compound & symmetry & theory & diffusion Monte Carlo cohesive energy [eV per atom] & lab value \\
\hline
alpha-AlF3 & R-3c & diffusion Monte Carlo on cohesion (with LDA's fixed nodes) & 5.45 & cohesive energy = 2067.5 kJ/mol (298.15 K, enthalpy of atomisation at 298 K) \\